| Crystal | Space group | Theory | Result |
|---|---|---|---|
| Sr3Mg2Au4Ga2 | P-3m1 | r2SCAN meta-GGA | interband contribution to ε_2 at 3 eV 3.2; interband contribution to ε_2 at 5 eV 4.9 |
| BaAg5 | F-43m, No. 216 | r2SCAN meta-GGA | interband contribution to ε_2 at 0.5 eV 78; interband contribution to ε_2 at 0.75 eV 38; interband contribution to ε_2 at 1 eV 29; interband contribution to ε_2 at 1.25 eV 23; interband contribution to ε_2 at 1.5 eV 17; interband contribution to ε_2 at 2 eV 12 |
| Ca2AgIn | P4/mmm, No. 123 | r2SCAN meta-GGA | interband contribution to ε_2 at 0.5 eV 45; interband contribution to ε_2 at 0.75 eV 22; interband contribution to ε_2 at 1 eV 8.8; interband contribution to ε_2 at 1.25 eV 6.0; interband contribution to ε_2 at 1.5 eV 5.6; interband contribution to ε_2 at 2 eV 7.2 |
| Au3Cd | I4/mmm, No. 139 | r2SCAN meta-GGA | interband contribution to ε_2 at 0.5 eV 153; interband contribution to ε_2 at 0.75 eV 52; interband contribution to ε_2 at 1 eV 20; interband contribution to ε_2 at 1.25 eV 9.4; interband contribution to ε_2 at 1.5 eV 5.1; interband contribution to ε_2 at 2 eV 4.4 |
| Li2Mg2RhPdZn2 | P-4m2 | r2SCAN meta-GGA | interband contribution to ε_2 at 3 eV 6.7; interband contribution to ε_2 at 5 eV 3.6 |
| Ag4SiTe5 | I4, No. 79 | r2SCAN+rVV10 | interband contribution to ε_2 at 0.5 eV 72; interband contribution to ε_2 at 0.75 eV 50; interband contribution to ε_2 at 1 eV 29; interband contribution to ε_2 at 1.25 eV 18; interband contribution to ε_2 at 1.5 eV 11; interband contribution to ε_2 at 2 eV 8.3 |
| Mg2ZnIn | Pmmm | r2SCAN meta-GGA | interband contribution to ε_2 at 3 eV 6.2; interband contribution to ε_2 at 5 eV 1.3 |
| W7Mo | R-3m | r2SCAN meta-GGA | interband contribution to ε_2 at 3 eV 20; interband contribution to ε_2 at 5 eV 22 |
| Sr2AgAu3Bi4 | P-4m2 | r2SCAN+rVV10 | interband contribution to ε_2 at 3 eV 15; interband contribution to ε_2 at 5 eV 6.1 |
| Pd2Zn3 | R-3m, No. 166 | r2SCAN meta-GGA | interband contribution to ε_2 at 3 eV 7.0; interband contribution to ε_2 at 5 eV 7.3 |
| Nb2PdAu | P4/mmm | r2SCAN meta-GGA | interband contribution to ε_2 at 3 eV 14; interband contribution to ε_2 at 5 eV 8.4 |
| TiNb2Mo6 | P-1 | r2SCAN meta-GGA | interband contribution to ε_2 at 3 eV 20; interband contribution to ε_2 at 5 eV 18 |
| Ba3Pd4In2 | C2/m, No. 12 | r2SCAN meta-GGA | interband contribution to ε_2 at 3 eV 10; interband contribution to ε_2 at 5 eV 3.5 |
| SnTaTe2 | P63/mmc, No. 194 | r2SCAN+rVV10 | interband contribution to ε_2 at 3 eV 11; interband contribution to ε_2 at 5 eV 10 |
| Ca2ZnAl | P4/mmm | r2SCAN meta-GGA | interband contribution to ε_2 at 3 eV 7.4; interband contribution to ε_2 at 5 eV 3.9 |
| YNi2Zn4 | P42/mnm, No. 136 | r2SCAN meta-GGA | interband contribution to ε_2 at 3 eV 14; interband contribution to ε_2 at 5 eV 6.0 |
| Hf5NiSb3 | P63/mcm, No. 193 | r2SCAN meta-GGA | interband contribution to ε_2 at 3 eV 14; interband contribution to ε_2 at 5 eV 12 |
| CaLa3Pd12 | P4/mmm, No. 123 | r2SCAN meta-GGA | interband contribution to ε_2 at 0.5 eV 12; interband contribution to ε_2 at 0.75 eV 3.6; interband contribution to ε_2 at 1 eV 2.1; interband contribution to ε_2 at 1.25 eV 2.5; interband contribution to ε_2 at 1.5 eV 5.6; interband contribution to ε_2 at 2 eV 17 |
| Mg6Rh2Pt | P42/mnm | r2SCAN meta-GGA | interband contribution to ε_2 at 0.5 eV 97; interband contribution to ε_2 at 0.75 eV 52; interband contribution to ε_2 at 1 eV 29; interband contribution to ε_2 at 1.25 eV 20; interband contribution to ε_2 at 1.5 eV 14; interband contribution to ε_2 at 2 eV 13 |
| La2AgAuSi2 | P-6m2, No. 187 | r2SCAN meta-GGA | interband contribution to ε_2 at 0.5 eV 6.0; interband contribution to ε_2 at 0.75 eV 9.5; interband contribution to ε_2 at 1 eV 46; interband contribution to ε_2 at 1.25 eV 33; interband contribution to ε_2 at 1.5 eV 24; interband contribution to ε_2 at 2 eV 13 |
| Ca2Pd15Ag2 | R-3m, No. 166 | r2SCAN meta-GGA | interband contribution to ε_2 at 3 eV 11; interband contribution to ε_2 at 5 eV 4.8 |
| CaRh2In2 | P4/mbm, No. 127 | r2SCAN meta-GGA | interband contribution to ε_2 at 3 eV 11; interband contribution to ε_2 at 5 eV 7.5 |
| Ca2Ga2Ge | C2/m, No. 12 | r2SCAN meta-GGA | interband contribution to ε_2 at 0.5 eV 32; interband contribution to ε_2 at 0.75 eV 25; interband contribution to ε_2 at 1 eV 27; interband contribution to ε_2 at 1.25 eV 27; interband contribution to ε_2 at 1.5 eV 25; interband contribution to ε_2 at 2 eV 23 |
| ZrPd6Al5 | Cmmm, No. 65 | r2SCAN meta-GGA | interband contribution to ε_2 at 3 eV 9.6; interband contribution to ε_2 at 5 eV 7.8 |
| MgPd12Al3 | P4/mmm, No. 123 | r2SCAN meta-GGA | interband contribution to ε_2 at 0.5 eV 65; interband contribution to ε_2 at 0.75 eV 38; interband contribution to ε_2 at 1 eV 29; interband contribution to ε_2 at 1.25 eV 23; interband contribution to ε_2 at 1.5 eV 22; interband contribution to ε_2 at 2 eV 28 |
| Cu2ZnGeTe3S | Cm, No. 8 | r2SCAN+rVV10 | interband contribution to ε_2 at 3 eV 7.0; interband contribution to ε_2 at 5 eV 9.8 |
| HfTiAuIn | P4mm, No. 99 | r2SCAN meta-GGA | interband contribution to ε_2 at 3 eV 11; interband contribution to ε_2 at 5 eV 11 |
| SrMgN | Cmcm, No. 63 | r2SCAN+rVV10 | interband contribution to ε_2 at 0.5 eV 2.2; interband contribution to ε_2 at 0.75 eV 1.2; interband contribution to ε_2 at 1 eV 2.9; interband contribution to ε_2 at 1.25 eV 9.4; interband contribution to ε_2 at 1.5 eV 5.5; interband contribution to ε_2 at 2 eV 0.52 |
| Au10Zn6Ga | P-31m, No. 162 | r2SCAN meta-GGA | interband contribution to ε_2 at 0.5 eV 130; interband contribution to ε_2 at 0.75 eV 65; interband contribution to ε_2 at 1 eV 48; interband contribution to ε_2 at 1.25 eV 28; interband contribution to ε_2 at 1.5 eV 18; interband contribution to ε_2 at 2 eV 14 |
| SrAg3As2 | C2/m | r2SCAN meta-GGA | interband contribution to ε_2 at 3 eV 14; interband contribution to ε_2 at 5 eV 7.7 |
| BaCa3Mg4 | P4/mmm, No. 123 | r2SCAN meta-GGA | interband contribution to ε_2 at 0.5 eV 73; interband contribution to ε_2 at 0.75 eV 25; interband contribution to ε_2 at 1 eV 14; interband contribution to ε_2 at 1.25 eV 11; interband contribution to ε_2 at 1.5 eV 9.5; interband contribution to ε_2 at 2 eV 11 |
| SrNiCuSi2 | I-4m2, No. 119 | r2SCAN meta-GGA | interband contribution to ε_2 at 3 eV 12; interband contribution to ε_2 at 5 eV 7.5 |